Computed values

transition-state theory on optB88-vdW//r²SCAN+rVV10 run on amorphous SiO2 with 4.1 OH per nm², TiCl4 adsorbed on a full inhibitor layer of bis(dimethylamino)dimethylsilane (bound by SiMe2(NMe2)2 + H* → SiC4H12N* + C2H7N; 2.1 per nm²), 1.45 nm² cell (remark: not checked against measurements; one patch of a glass that a learned potential made; the slab has a lower form; with estimated vibrations) finished: Arrhenius activation energy of molecular desorption at 250 °C = 0.61 eV, log10 k_des (k_des in s⁻¹) for desorption of the intact molecule at 150 °C = 10.1, log10 k_des (k_des in s⁻¹) for desorption of the intact molecule at 250 °C = 11.5, log10 k_des (k_des in s⁻¹) for desorption of the intact molecule at 350 °C = 12.5
transition-state theory on rev-vdW-DF2//r²SCAN+rVV10 run on β-Si₃N₄(0001) with 6.0 OH/nm² and 6.0 NH/nm², bis(ethylcyclopentadienyl)ruthenium adsorbed, lateral cell area: 1.50 nm² (remark: not checked against measurements; the slab has a lower form) finished: Arrhenius activation energy of molecular desorption at 250 °C = 0.65 eV, log10 k_des (k_des in s⁻¹) for desorption of the intact molecule at 150 °C = 10.0, log10 k_des (k_des in s⁻¹) for desorption of the intact molecule at 250 °C = 11.5, log10 k_des (k_des in s⁻¹) for desorption of the intact molecule at 350 °C = 12.5
transition-state theory on rev-vdW-DF2//r²SCAN+rVV10 run on Mo(110) (clean surface), MoO2Cl2 adsorbed on a full inhibitor layer of pyrrole (bound by pyrrole → C4H4N* + ½ H2; 4.6 per nm²), lateral cell area: 1.54 nm² (remark: not checked against measurements; the adsorbed precursor is ionized, so this holds only at about one per cell; with estimated vibrations) finished: Arrhenius activation energy of molecular desorption at 400 °C = 0.54 eV, log10 k_des (k_des in s⁻¹) for desorption of the intact molecule at 250 °C = 11.2, log10 k_des (k_des in s⁻¹) for desorption of the intact molecule at 400 °C = 12.4, log10 k_des (k_des in s⁻¹) for desorption of the intact molecule at 550 °C = 13.1
transition-state theory on rev-vdW-DF2//r²SCAN+rVV10 run on non-crystalline TiO₂ with 4.1 surface OH groups per square nanometer, MoOF4 adsorbed, lateral cell area: 1.46 nm² (remark: not checked against measurements; one patch of a glass that a learned potential made) finished: Arrhenius activation energy of molecular desorption at 250 °C = 1.01 eV, log10 k_des (k_des in s⁻¹) for desorption of the intact molecule at 150 °C = 6.1, log10 k_des (k_des in s⁻¹) for desorption of the intact molecule at 250 °C = 8.4, log10 k_des (k_des in s⁻¹) for desorption of the intact molecule at 350 °C = 10.0, log10 k_des (k_des in s⁻¹) for desorption of the intact molecule at 450 °C = 11.0
transition-state theory on rev-vdW-DF2//r²SCAN+rVV10 run on bare TiN(100), SiH3(NSi2H6) adsorbed, 1.16 nm² cell (remark: not checked against measurements) finished: Arrhenius activation energy of molecular desorption at 250 °C = 1.49 eV, log10 k_des (k_des in s⁻¹) for desorption of the intact molecule at 150 °C = 3.0, log10 k_des (k_des in s⁻¹) for desorption of the intact molecule at 250 °C = 6.4, log10 k_des (k_des in s⁻¹) for desorption of the intact molecule at 350 °C = 8.6, log10 k_des (k_des in s⁻¹) for desorption of the intact molecule at 450 °C = 10.3
transition-state theory on optB88-vdW//r²SCAN+rVV10 run on AlN(0001) with every outermost Al atom capped, 75% by NH₂ and 25% by NH₃, methoxo(methyl)bis(methylcyclopentadienyl)hafnium adsorbed, lateral cell area: 1.00 nm² (remark: not checked against measurements; the polar slab has an unscreened field) finished: Arrhenius activation energy of molecular desorption at 250 °C = 0.94 eV, log10 k_des (k_des in s⁻¹) for desorption of the intact molecule at 150 °C = 6.9, log10 k_des (k_des in s⁻¹) for desorption of the intact molecule at 250 °C = 9.1, log10 k_des (k_des in s⁻¹) for desorption of the intact molecule at 350 °C = 10.5, log10 k_des (k_des in s⁻¹) for desorption of the intact molecule at 450 °C = 11.5
transition-state theory on rev-vdW-DF2//r²SCAN+rVV10 run on hydroxylated (1̄11) surface of monoclinic ZrO₂, with 4.5 bridging OH groups per nm², MoCl5 adsorbed on a full inhibitor layer of butanethiol (bound by BuSH + OH* → C4H9S* + H2O; 3.0 per nm²), less one molecule per cell,, lateral cell area: 1.33 nm² (remark: not checked against measurements; with estimated vibrations) finished: Arrhenius activation energy of molecular desorption at 400 °C = 1.92 eV, log10 k_des (k_des in s⁻¹) for desorption of the intact molecule at 250 °C = -0.8, log10 k_des (k_des in s⁻¹) for desorption of the intact molecule at 400 °C = 3.4, log10 k_des (k_des in s⁻¹) for desorption of the intact molecule at 550 °C = 6.0
transition-state theory on optB88-vdW//r²SCAN+rVV10 run on non-crystalline Al₂O₃ with 7.2 surface OH groups per square nanometer, (cyclopentadienyl)trimethoxohafnium adsorbed, lateral cell area: 1.11 nm² (remark: not checked against measurements; one patch of a glass that a learned potential made; the slab has a lower form) finished: Arrhenius activation energy of molecular desorption at 250 °C = 1.85 eV, log10 k_des (k_des in s⁻¹) for desorption of the intact molecule at 150 °C = 0.7, log10 k_des (k_des in s⁻¹) for desorption of the intact molecule at 250 °C = 4.9, log10 k_des (k_des in s⁻¹) for desorption of the intact molecule at 350 °C = 7.8, log10 k_des (k_des in s⁻¹) for desorption of the intact molecule at 450 °C = 9.8
transition-state theory on rev-vdW-DF2//r²SCAN+rVV10 run on W(110) (clean surface), HfI4 adsorbed on a full inhibitor layer of butanethiol (bound by BuSH → C4H9* + S* + ½ H2; 2.7 per nm²), lateral cell area: 1.48 nm² (remark: not checked against measurements; with estimated vibrations) finished: Arrhenius activation energy of molecular desorption at 250 °C = 0.52 eV, log10 k_des (k_des in s⁻¹) for desorption of the intact molecule at 150 °C = 11.7, log10 k_des (k_des in s⁻¹) for desorption of the intact molecule at 250 °C = 12.9
transition-state theory on optB88-vdW//r²SCAN+rVV10 run on bare Cu(111), RuO4 adsorbed on a full inhibitor layer of 1,3-dimethylimidazol-2-ylidene (bound by IMe → C5H7N2* + ½ H2; 3.4 per nm²), less one molecule per cell,, 1.48 nm² cell (remark: not checked against measurements; the inhibitors move aside, over an unknown barrier; with estimated vibrations) finished: Arrhenius activation energy of molecular desorption at 250 °C = 3.13 eV, log10 k_des (k_des in s⁻¹) for desorption of the intact molecule at 150 °C = -20.3, log10 k_des (k_des in s⁻¹) for desorption of the intact molecule at 250 °C = -13.1, log10 k_des (k_des in s⁻¹) for desorption of the intact molecule at 350 °C = -8.3
transition-state theory on ωB97M-V//r²SCAN+rVV10 run on amorphous MoO₃ with 4.1 OH/nm² (model of the native oxide on Mo), pyridine adsorbed, lateral cell area: 1.46 nm² (remark: not checked against measurements; one patch of a glass that a learned potential made) finished: Arrhenius activation energy of molecular desorption at 250 °C = 0.77 eV, log10 k_des (k_des in s⁻¹) for desorption of the intact molecule at 150 °C = 8.3, log10 k_des (k_des in s⁻¹) for desorption of the intact molecule at 250 °C = 10.0, log10 k_des (k_des in s⁻¹) for desorption of the intact molecule at 350 °C = 11.2, log10 k_des (k_des in s⁻¹) for desorption of the intact molecule at 450 °C = 12.0
transition-state theory on rev-vdW-DF2//r²SCAN+rVV10 run on amorphous HfO2 with 6.7 OH per nm², H2O adsorbed on a full inhibitor layer of benzenethiol (bound by PhSH + OH* → C6H5S* + H2O; 4.2 per nm²), 1.19 nm² cell (remark: r2SCAN+rVV10 missed its lab check on layers' densities and losses; one patch of a glass that a learned potential made) finished: Arrhenius activation energy of molecular desorption at 250 °C = 0.87 eV, log10 k_des (k_des in s⁻¹) for desorption of the intact molecule at 150 °C = 6.2, log10 k_des (k_des in s⁻¹) for desorption of the intact molecule at 250 °C = 8.2, log10 k_des (k_des in s⁻¹) for desorption of the intact molecule at 350 °C = 9.5, log10 k_des (k_des in s⁻¹) for desorption of the intact molecule at 450 °C = 10.5
transition-state theory on r²SCAN+rVV10 run on wurtzite CoO(0001) with 5.7 bridging OH per nm² (a model of cobalt's native oxide), bis(ethylcyclopentadienyl)ruthenium adsorbed on a full inhibitor layer of aniline (bound by aniline + OH* → C6H6N* + H2O; 3.6 per nm²), 1.40 nm² cell (remark: not checked against measurements; with estimated vibrations) finished: Arrhenius activation energy of molecular desorption at 250 °C = 0.64 eV, log10 of the attempt frequency for molecular desorption in s⁻¹ at 250 °C = 18.2, log10 k_des (k_des in s⁻¹) for desorption of the intact molecule at 150 °C = 10.5, log10 k_des (k_des in s⁻¹) for desorption of the intact molecule at 250 °C = 12.0, log10 k_des (k_des in s⁻¹) for desorption of the intact molecule at 350 °C = 13.0
transition-state theory on optB88-vdW//r²SCAN+rVV10 run on Ru(0001) (clean surface), HfCl4 adsorbed on a full inhibitor layer of trichloro(propyl)silane (bound by Si(nPr)Cl3 → SiC3H7Cl* + 2 Cl*; 1.3 per nm²), lateral cell area: 1.57 nm² (remark: not checked against measurements; the inhibitors move aside, over an unknown barrier; with estimated vibrations) finished: Arrhenius activation energy of molecular desorption at 250 °C = 1.99 eV, log10 k_des (k_des in s⁻¹) for desorption of the intact molecule at 150 °C = -6.1, log10 k_des (k_des in s⁻¹) for desorption of the intact molecule at 250 °C = -1.6, log10 k_des (k_des in s⁻¹) for desorption of the intact molecule at 350 °C = 1.5
transition-state theory on r²SCAN+rVV10 run on model native oxide of W: a-WO₃, 4.1 OH nm⁻², tetrakis(ethylmethylamido)hafnium adsorbed, lateral cell area: 1.46 nm² (remark: not checked against measurements; one patch of a glass that a learned potential made) finished: Arrhenius activation energy of molecular desorption at 250 °C = 1.75 eV, log10 of the attempt frequency for molecular desorption in s⁻¹ at 250 °C = 22.0, log10 k_des (k_des in s⁻¹) for desorption of the intact molecule at 150 °C = 1.1, log10 k_des (k_des in s⁻¹) for desorption of the intact molecule at 250 °C = 5.1, log10 k_des (k_des in s⁻¹) for desorption of the intact molecule at 350 °C = 7.8, log10 k_des (k_des in s⁻¹) for desorption of the intact molecule at 450 °C = 9.7
transition-state theory on HSE06-D3(BJ)//r²SCAN+rVV10 run on non-crystalline Ta₂O₅ with 4.7 surface OH groups per square nanometer, (cyclopentadienyl)tris(dimethylamido)hafnium adsorbed, lateral cell area: 1.27 nm² (remark: not checked against measurements; one patch of a glass that a learned potential made; the slab has a lower form) finished: Arrhenius activation energy of molecular desorption at 250 °C = 1.94 eV, log10 k_des (k_des in s⁻¹) for desorption of the intact molecule at 150 °C = -1.1, log10 k_des (k_des in s⁻¹) for desorption of the intact molecule at 250 °C = 3.3, log10 k_des (k_des in s⁻¹) for desorption of the intact molecule at 350 °C = 6.3, log10 k_des (k_des in s⁻¹) for desorption of the intact molecule at 450 °C = 8.4